Computed values

Ru(CO)4 adsorbed on Ru(0001)
functional: r2SCAN+rVV10//rev-vdW-DF2
remark: the same calculation in rev-vdW-DF2 missed its lab check on binding energies; some starts fell apart, so it may be short-lived
harmonic free energy of adsorption at 10 Pa and 200 °C: -3.37 eV
harmonic free energy of adsorption at 10 Pa and 300 °C: -3.05 eV
harmonic free energy of adsorption at 10 Pa and 400 °C: -2.74 eV

gaseous AuBr, name: gold monobromide
functional: ωB97M-V//ωB97X-D3(BJ)
Br 4p contribution to the orbital from which the electron is removed in vertical ionisation: 88 %
Au 5d contribution to the orbital from which the electron is removed in vertical ionisation: 11 %
√⟨r²⟩ of the orbital emptied upon vertical ionization: 1.5 Å

reaction NiCp2* + H* → Ni(Cp)* + CpH* on Ni-terminated δ-Ni2Si(100) (axes b < a < c)
functional: r2SCAN+rVV10//rev-vdW-DF2
remark: this method puts whole depositions too far uphill
reaction energy E_rxn, non-interacting separate adsorbates: -2.92 eV

gaseous GeCl3(NSi2H6), name: trichloro(disilylamino)germane
functional: binary-encounter-Bethe (BEB) theory on Hartree-Fock orbitals with an ωB97M-V threshold
remark: not checked against measurements
total electron ionization (EI) cross-section maximum: 20.7 Å²
peak position of the electron-impact ionization cross section: 70 eV

amorphous Ga-Zn oxide (Ga:Zn = 1:1), O atom (bonded to 1 Ga and 2 Zn at 1.85 to 1.97 Å), defect-free, quenched sample 2
functional: HSE06 on r2SCAN geometries
remark: such values missed their lab check; a learned potential made the glass
NQCC C_Q for ¹⁷O: 5.95 MHz

amorphous indium gallium oxide with an atomic In:Ga ratio of 1:1, O atom (bonded to 3 In; 3.11 Å from the defect) at an O vacancy holding two H (charge 0; as two H on metals; the missing O was bonded to 2 In and 1 Ga; nearest metals Ga at 1.9 Å, In at 2.1 Å, In at 2.2 Å, Ga at 3.6 Å and In at 3.7 Å)
functional: LAK on r2SCAN geometries
remark: such values missed their lab check; a learned potential made the glass
NQCC C_Q for ¹⁷O: 5.49 MHz

isolated system of one neutral helium atom and one neutral barium atom, best candidate found for the electronic ground state
functional: scalar-relativistic r2SCAN
HOMO energy at 3.75 Å: -3.14 eV
HOMO energy at 4 Å: -3.21 eV

wurtzite AlN with 16.7% Mg and 8.33% Ta on the cation sublattice, zero pressure, one Al36Mg8Ta4N48 SQS, single-domain state
functional: LDA
remark: not checked against measurements
piezoelectric modulus e33: 2.00 C/m2
piezoelectric modulus e31: -0.63 C/m2
piezoelectric modulus e15: -0.32 C/m2
effective e31 of a clamped film: -1.51 C/m2